Simulation summary

Formula & Case & Functional & Remark & ΔE$_{rxn}$ (separated reactants → adsorbed products) [eV] & Energy of the separated products relative to the separated reactants [eV] \\
\hline
OH-terminated a-MoO$_3$ (4.1 OH/nm²) as a model for molybdenum native oxide & reaction O-H* + MoO2Cl2 → O-MoO2Cl* + HCl at a full inhibitor layer of aniline (bound by aniline + OH* → C6H6N* + H2O; 2.7 per nm²), 1.46 nm² cell & optB88-vdW//r2SCAN+rVV10 & not checked against measurements; one patch of a glass that a learned potential made & -0.69 & -0.19 \\